intermetallic Zn3Al (No. 12), +2% (010) biaxial strain, out-of-plane dimension fixed / DFT (r2SCAN) / DOS within ~0.2 eV of E_F 0.281 states/eV per atom / ⟨v_F⟩ 13.90 10⁵ m/s / direction-averaged in-plane stress σ_ip (positive for tension) 3.903 GPa
silver cadmium lead telluride Ag2CdPbTe4 (No. 121) / TM / DOS within ~0.2 eV of E_F 0.230 states/eV per atom
Al5N2P2As (No. 160), uniaxial strain ∥ [1-100]: -3%, transverse dimensions constant / optB88-vdW / DOS within ~0.2 eV of E_F 0.054 states/eV per atom
intermetallic MgAgInSn (No. 156) / DFT (r2SCAN) / DOS within ~0.2 eV of E_F 0.272 states/eV per atom / ⟨v_F⟩ 9.599 10⁵ m/s / directionally averaged bare plasma frequency 5.418 eV / in-plane Drude plasma frequency 5.501 eV / c-axis Drude plasma frequency 5.250 eV / ρ × λ (directional average) 17.43 10⁻¹⁶ Ω m²
ZrPb2CGe2 (No. 119) / GAM / DOS within ~0.2 eV of E_F 0.345 states/eV per atom
silver oxide Ag3O (No. 162) / HSEsol / DOS within ~0.2 eV of E_F 0.039 states/eV per atom
SrAgLaIn (P4mm), on the lattice of SrMgLaIn / SCAN+rVV10 / DOS within ~0.2 eV of E_F 0.726 states/eV per atom
intermetallic TiNb2Mo3 (No. 35), +3.6% (100) biaxial strain, out-of-plane dimension fixed / TPSS / DOS within ~0.2 eV of E_F 1.121 states/eV per atom